Simulation summary

zinc blende Al0.75Sc0.25N with P on 8.33% of the anion sites, fully relaxed Al36Sc12P4N44 supercell, one special quasi-random structure by DFT-LDA (remark: not checked against measurements) => a-axis lattice constant 4.538 angstrom
bare wz-ZnO(10-10) slab, etch step COF2(g) → COF (on 1 O and 1 Zn) + F (on 2 Zn) (COF2 breaking its C-F bond), 1.34 nm² surface cell by r2SCAN+rVV10 (remark: the saddle covers only a later part of the step; charges from the smooth valence density) => overall Bader (AIM) charge on the atoms of gas-phase origin at the TS geometry -0.24 e
bcc W(110) / one sheet of 2H-TaS2 / bcc W(110) junction, stacking order bottom→top, 11:8:11 surface-cell matching, strains up to 2%, each layer's close-packed direction rotated by 11°, then 11°, relative to the one beneath, sheet aligned by its zigzag rows by r2SCAN+rVV10 (remark: an idealized interface) => interlayer spacing (between the lower W and the 2H-TaS2) 2.29 Å, shortest W-S distance (between the lower W and the 2H-TaS2) 2.42 Å, shortest W-Ta distance (between the lower W and the 2H-TaS2) 3.72 Å
hydrogen interstitial (H_i) in amorphous Ga-Zn oxide with Ga:Zn = 1:1, mean value over the sites by DD-PBE0 + transition-state theory with r2SCAN prefactors (remark: a learned potential made the glass; not checked against measurements; in r2SCAN it would probably ionise first at some sites; a larger cell would probably lower r2SCAN's barrier at some sites) => log10 of the hop rate (s⁻¹) for the lowest-barrier jump of metal-bound H to form a hydroxyl, charge state -1, 100 °C -5.4, log10 of the hop rate (s⁻¹) for the lowest-barrier jump of metal-bound H to form a hydroxyl, charge state -1, 250 °C 0.0, log10 of the hop rate (s⁻¹) for the lowest-barrier jump of metal-bound H to form a hydroxyl, charge state -1, 400 °C 3.1
amorphous HfO2 surface with an OH density of 6.7 nm⁻², reaction O-[C4H12NSi]* + Hf(MeCp)2Me(OMe) → O-Hf(MeCp)2(OMe)* + [C4H12NSi]Me (Hf(MeCp)2Me(OMe) = methoxo(methyl)bis(methylcyclopentadienyl)hafnium) at a full inhibitor layer of bis(dimethylamino)dimethylsilane (bound by SiMe2(NMe2)2 + H* → SiC4H12N* + C2H7N; 1.7 per nm²), less one molecule per cell,, supercell area 1.19 nm², p_gas = 10 Pa by transition-state theory on rev-vdW-DF2//r2SCAN+rVV10 (remark: not checked against measurements; an unconfirmed saddle; one patch of a glass that a learned potential made; other bonds change too; with estimated vibrations) => lg(r_net / s⁻¹) per site, competing pathways excluded, T = 150 °C -26.7, lg(r_net / s⁻¹) per site, competing pathways excluded, T = 250 °C -22.6, lg(r_net / s⁻¹) per site, competing pathways excluded, T = 350 °C -19.8
pristine rutile TiO2(110) after substitution of 2 Cl for each of 0.9 O/nm², 1.15 nm² surface cell by RPBE//r2SCAN+rVV10 (remark: a rebuilt layer, which a real surface needn't reach; sensitive to the slab's thickness) => ΔE_vac vs. the unmodified surface (referenced to the potential deep in the slab) 0.43 eV
Si in Fd-3m, ordered alloy with As substituting for 1 of 8 Si atoms, neutral Si7As supercell, space group P-43m, uniaxial tension along [111], all other stress components relaxed by r2SCAN meta-GGA => dilatation at 15% applied strain in tension 9.6 %, dilatation at 17.5% applied strain in tension 11.6 %, dilatation at 20% applied strain in tension 13.6 %, dilatation at 22.5% applied strain in tension 16.0 %, dilatation at 25% applied strain in tension 18.3 %
AlMe3 adsorbed on Si0.5Ge0.5(100), with OH on each dimer's Si and H on its Ge, on alternate sides of the row, coverage 0.82 per nm², reacted: split into AlC2H7O (with OH from the surface, unbound) and CH3 (on Si), 1 Al-C bond opened by rev-vdW-DF2//r2SCAN+rVV10 (remark: not checked against measurements; one random arrangement of the alloy; counts from the monomer, though the vapour can be largely dimers; other products may be lower) => reactive adsorption energy from the gas (negative if exothermic) -1.62 eV
single Ta adatom on θ-TaN(0001), with a full layer of NH in the places of the next N, any adsorbate–surface reaction included by RPBE (remark: the same calculation in r2SCAN+rVV10 missed its lab check; it reacts with the surface, and a lower structure may well be missing; an idealized termination) => adatom adsorption energy vs. free atom, sign chosen so that positive means bound 7.74 eV
gas-phase dissociation Si(tBu)F2 → SiF2 + tBu by ωB97M-V//ωB97X-D3(BJ) (remark: not checked against measurements) => energy required to break the bond at T = 0 K 1.24 eV
gas-phase dissociative ionization e⁻ + MoCl2(NCMe) → MoCl2 + MeCN⁺ + 2 e⁻, NCMe: acetonitrile by B2GP-PLYP-D3(BJ)//ωB97X-D3(BJ) (remark: not checked against measurements) => reaction threshold energy from thermochemistry at 0 K 13.92 eV
Al(CH3CH(CH2)CH3)2(iPr-amd) adsorbed on Al/Co-terminated CoAl(110), iPr-amd: N,N'-diisopropylacetamidinate by rev-vdW-DF2 (remark: this method missed its lab check) => adsorbate binding energy (negative = attractive) -1.49 eV, ΔEf [Al(s), CH4(g), NH3(g), H2(g) reference] 9.02 eV
gaseous MoBr2(CO)4, name: dibromotetracarbonylmolybdenum by ωB97M-V//ωB97X-D3(BJ) (remark: not checked against measurements) => VIE 8.19 eV, adiabatic IP 7.99 eV, vertical electron affinity 2.37 eV, electron affinity (adiabatic) 3.01 eV, first VDE of the corresponding monoanion 3.85 eV
pair of neutral Kr and Ir atoms in vacuum, collision treated classically, repulsive wall only, lowest state found, as a function of relative translational energy by scalar-relativistic CCSD(T) (remark: not checked against measurements; less sure, as one determinant describes the pair poorly) => elastic momentum-transfer cross section Qm at 100 eV 4.97 Å², elastic momentum-transfer cross section Qm at 300 eV 3.25 Å², elastic momentum-transfer cross section Qm at 1000 eV 1.86 Å², elastic momentum-transfer cross section Qm at 3000 eV 1.02 Å²
gaseous GeF3, name: trifluorogermyl radical by binary-encounter-Bethe (BEB) theory on Hartree-Fock orbitals with an ωB97M-V threshold (remark: not checked against measurements) => σ_ion (total, electron impact, 12 eV) 0.0209 Å², σ_ion (total, electron impact, 15 eV) 0.150 Å², σ_ion (total, electron impact, 20 eV) 0.573 Å², σ_ion (total, electron impact, 30 eV) 2.22 Å², σ_ion (total, electron impact, 50 eV) 4.05 Å², σ_ion (total, electron impact, 70 eV) 4.85 Å²
pair of neutral Se and I atoms in vacuum, stationary I atom bombarded by Se at the stated lab energy, classical treatment, repulsive wall only, lowest state found by scalar-relativistic r2SCAN (remark: not checked against measurements) => Sn at 162 eV 398 eV Å², Sn at 487 eV 739 eV Å², Sn at 1622 eV 1360 eV Å², Sn at 4867 eV 2120 eV Å²
an adlayer of CH3 on Hf/N-terminated HfN(100), 1.03 nm² cell by r2SCAN+rVV10//rev-vdW-DF2 (remark: not checked against measurements) => E_ads per adsorbate at 1.0 nm⁻² (average, negative = bound) -2.57 eV, E_ads per adsorbate at 2.9 nm⁻² (average, negative = bound) -2.57 eV, E_ads per adsorbate at 4.9 nm⁻² (average, negative = bound) -2.56 eV, E_ads per adsorbate at 5.8 nm⁻² (average, negative = bound) -2.50 eV, E_ads per adsorbate at 7.8 nm⁻² (average, negative = bound) -2.40 eV, E_ads per adsorbate at 8.8 nm⁻² (average, negative = bound) -2.33 eV
dechlorination step TiCpCl3* + Al(CH3)2Cl* → TiCpCl2* + Al(CH3)2Cl2* on the Al termination of Al3Ti(110) by optB88-vdW//rev-vdW-DF2 (remark: this method puts whole depositions too far uphill; an adsorbate has partly split) => ΔE of reaction with adsorbates at infinite separation -1.01 eV
bare RuAl(110) surface, N atom (bonded to H and 2 C, and to Ru of the surface) of intact adsorbed HNMe2, surface coverage 1.00 nm⁻² by PBEsol ΔSCF on r2SCAN+rVV10 geometries (remark: not checked against measurements) => core-level N 1s binding-energy shift (relative to N bonded to H and 2 C in gaseous HNMe2, after adding the adsorbate-free surface's work function) -0.03 eV
non-crystalline In–Ga–Zn oxide with [In]:[Ga]:[Zn] = 1:1:2, O atom (bonded to 1 In, 1 Ga and 2 Zn; 3.52 Å from the defect) at an O vacancy (charge 0; the missing O was bonded to 2 In and 2 Zn; nearest metals Zn at 1.7 Å, In at 1.7 Å, In at 2.3 Å, Zn at 3.0 Å and Ga at 3.5 Å) by r2SCAN meta-GGA (remark: not checked against measurements; a learned potential made the glass; the structure isn't a minimum in HSE06; with the core hole its sign may differ) => initial-state chemical shift of the O 1s binding energy from its mean in the defect-free film 0.20 eV, O 1s binding energy shift in the initial-state approximation, relative to the same atom without the defect -0.02 eV
layered hexagonal (held flat) GaN with Sb on 8.33% of the cation sites, stress-free, one quasi-random Ga44Sb4N48 cell by r2SCAN+rVV10 => average Bader charge of Ga 1.69 e, average Bader charge of Sb 1.61 e, average Bader charge of N -1.68 e
reaction Mo(N(CH3)2)4* → Mo(N(CH3)2)3* + N(CH3)2* on Mo(110) precovered with 4.6 NH per nm², surface cell area 1.75 nm² by RPBE//rev-vdW-DF2 (remark: the reactant is unbound in this method, so this means little) => intrinsic activation energy of the surface step, from the adsorbed reactant 0.26 eV
gas-phase abstraction Ru(dmbd)(CO)3 + OH → Ru(CH3C(CH2)C(CH2)CH2)(CO)3 + H2O, dmbd: 2,3-dimethylbutadiene by PW6B95-D3(BJ)//ωB97X-D3(BJ) (remark: the same calculation in ωB97M-V missed its lab check on activation energies) => enthalpic barrier at 298 K from infinitely separated reactants along the doublet reaction path -14.2 kJ/mol
Te-doped InP (F-43m, 7.3×10²⁰ cm⁻³, 3.7% of P sites substituted), periodically arranged neutral impurities, cell dimensions from r2SCAN+rVV10 for the undoped crystal, no spin-orbit interaction by LAK on r2SCAN geometries (remark: not checked against measurements) => band velocity at the Fermi surface normalized to the undoped band's (corrected for the dopant array's band folding) 1.01, spectral weight of the unfolded band at the Fermi surface 97 %, contribution of tellurium orbitals to the band on the Fermi surface (FS) 1.8 %, Fermi-surface band character from the original atom on the dopant site, before substitution 1.4 %
aqueous SiF3-F + H3PO4 reaction (Si-F cleavage), 3 added explicit waters, c(etchant) = 1 mol/L, associative path instead of the lowest path located by PBE0-D3(BJ)/SMD//B3LYP-D4 (remark: this method missed its lab check) => Gibbs free energy barrier at 25 °C (largest rise from the reactants or any preceding minimum) 55.5 kJ/mol
La on Hf's site in a stack of monoclinic HfO2(001) between Ti3AlC(001) electrodes, 8.3 Å from the electrode's outer plane at interface 2, in the monoclinic HfO2, at a site bonded to 7 O, 7.5×10¹³ per cm² by r2SCAN meta-GGA (remark: one site in one model; far spins add noise; not checked against measurements) => formation energy at the electrode Fermi level, referenced to dhcp La and hcp Hf 0.37 eV
cubic ordered InAs0.25P0.75 in P-43m, Mg_i defect, ordered phase of the alloy, optimal growth conditions for incorporation, Mg chemical potential -0.88 eV relative to its elemental reference by r2SCAN+rVV10 with HSE06 band edges + a hydrogenic model with r2SCAN's band mass (remark: a lower state may be missing; not checked against measurements) => formation energy at the VBM for charge state +1 0.81 eV, formation energy at the VBM for charge state 0 1.95 eV
MoSCl2 + Cl⁺ + 2e⁻ channel in the electron ionization of gas-phase MoSCl3 by CCSD(T)//ωB97X-D3(BJ) (remark: not checked against measurements; some of this molecule's thresholds have a large triples correction) => reaction threshold energy from thermochemistry at 0 K 16.26 eV
cubic AlP, Mg_i defect by r2SCAN meta-GGA => QTAIM charge of the Mg atom with the defect in the +2 charge state 1.64 e
gaseous InMe2(nBu)⁻, doublet, anion of: butyldimethylindium by ωB97X-D3(BJ) => center-to-ligand d_min(In–C) 2.230 angstrom, maximum centre-to-ligand In–C distance 2.238 angstrom, narrowest C–In–C angle 107 degrees, widest C–In–C angle 111 degrees
unimolecular decomposition of GeBr3I(g) to GeBr2I(g) and Br(g) by B2GP-PLYP-D3(BJ)//ωB97X-D3(BJ) (remark: not checked against measurements) => energy required to break the bond at T = 0 K 3.02 eV
gas-phase ion-pair formation e⁻ + RuCpEt(CO) → RuCp(CO)⁺ + C2H5⁻ + e⁻ by B2GP-PLYP-D3(BJ)//ωB97X-D3(BJ) (remark: not checked against measurements) => reaction threshold energy from thermochemistry at 0 K 9.89 eV